According to OFR2, NiCo3 in No. 221 has an atomic volume of 10.4 Å³/atom.
According to DFT (PBEsol), HfZrO in No. 156 (remark: without LO-TO splitting) has a maximum zone-center phonon frequency (no LO-TO splitting) of 416 cm-1.
According to HSE06 hybrid DFT, ilmenite-type ZnTiO3 in No. 148 has a theoretical minimum direct band gap of 4.886 eV. When it is measured, the band gap is 3.1 eV.
According to r²SCAN+SOC, an Ag-for-Au substitution in L10 AuCu in No. 123 (12.5% Ag-doped) has an average DOS within approximately ±0.4 eV of the Fermi level of 0.280 states/eV per atom.
At the HSE06 hybrid DFT level, a 2D slab of Ti2ZrMoTe8 in No. 10 (1 ML) (remark: not the ground state) shows a theoretical band gap Eg of 0.00 eV.
According to OFR2, a Cu-for-Co substitution in FeCo2F6 in No. 162 (on 1 of 6 sublattice sites) (remark: doubtful: the cells may differ in a second way, such as a distortion that only some of them made, so their differences needn't come from the stated change) has an average DOS within approximately ±0.4 eV of the Fermi level of 0.402 states/eV per atom and a near-EF spin polarization of 32.66 %.
At the r2SCAN meta-GGA level, a Ni-for-Co substitution (site 1 of 2) in Ta2Ru3Co3 in No. 25 (on 1 of 12 sublattice sites) shows an average DOS within approximately ±0.4 eV of the Fermi level of 1.017 states/eV per atom.
At the r2SCAN meta-GGA level, Rh2Co8Pt in C2/m shows a formation enthalpy of -0.03 eV per atom.
According to r2SCAN meta-GGA, RbMgAgTe2(100) in No. 119 (6.7 Å slab) has a specific surface energy of 0.47 J/m^2.
At the r2SCAN meta-GGA level, SrMn2F6 in No. 12 (remark: not the ground state) shows a largest local spin magnetic moment μ_spin of 4.367 μ_B.
At the r²SCAN+SOC level, the (10-10) surface of LaPd2Ga in P63/mmc (11.4 Å film) (remark: doubtful: it includes the strain energy of another functional's geometry) shows a specific surface energy of 1.43 J/m^2.
At the DD-PBE0 level, Cs3KAg2As2 in Pm shows a theoretical band gap Eg of 1.75 eV.
According to DFT (PBEsol), Ti4SnBiN2 in No. 187 (remark: without LO-TO splitting) has a maximum zone-center phonon frequency (no LO-TO splitting) of 586 cm-1.
At the SevenNet-l3i5+D3(BJ) (machine-learned potential) level, a neutral As monovacancy (site 3 of 5) in Al7As5Sb2 in No. 160 (42-atom simulation cell, with respect to the elemental phases) shows an E_f of 3.53 eV.
According to r2SCAN meta-GGA, BaPt2Zn4 in No. 136 has a theoretical band gap Eg of 0.00 eV.
At the r2SCAN meta-GGA level, the (100) surface of ScNi2Ge2 in I4/mmm (7.7 Å film) shows an average DOS within approximately ±0.2 eV of the Fermi level of 0.708 states/eV per atom.
At the DFT-LDA level, Bi substituting for Se (site 1 of 5) in Mg2Cd3Se5 in Cm (1 in 15) (remark: doubtful) shows a net μ_spin per cell of 0.325 μ_B and a largest local spin magnetic moment μ_spin of 0.138 μ_B.
At the r²SCAN+D4 level, a neutral S monovacancy (next to 5 Cd and 1 Zn) in ordered Cd0.875Zn0.125S in No. 44 (32-atom simulation cell, with respect to the elemental phases) (remark: doubtful: it includes the strain energy of another functional's geometry) shows an E_f of 2.54 eV.
At the TASK level, a substitutional Cl dopant in rhombohedral graphite (C) in No. 166 (on 1 of 50 sublattice sites) (remark: doubtful: the moment doesn't fit the electron count, so bands are partly filled on this k-mesh) shows a theoretical largest spacing between adjacent energy levels near the Fermi level of 0.418 eV and a theoretical energy separation between the highest filled and lowest empty states of 0.000 eV. In the lab, undoped C (diamond, Fd-3m) shows a band gap of 5.4 eV (300 K).
According to BEEF-vdW, IrRhAl2(110) in No. 225 (4.2 Å slab) has an average DOS within approximately ±0.2 eV of the Fermi level of 0.641 states/eV per atom.
According to DFT (PBEsol), In substituting for Zr (15-fold site) in Mn5Si3-type Zr5Si3 in P63/mcm (1 in 20) has an average DOS within approximately ±0.4 eV of the Fermi level of 0.555 states/eV per atom.
At the rVV10 level, a 2D slab of TaSnPtS6 in No. 8 (1 ML) shows a formation enthalpy of -0.56 eV per atom.
According to r2SCAN meta-GGA, Ir3Si2(11-20) in No. 164 (6.0 Å slab) has a mean nearest-neighbour (NN) spacing of 2.373 Å, a vertical distance between the film's topmost and bottommost nuclei of 4.035 Å and a minimum interatomic distance of 2.345 Å.
At the PBEsol+SOC level, Mn4Co3Ni in P4/mmm shows a net spin moment of 2.10 μ_B/atom.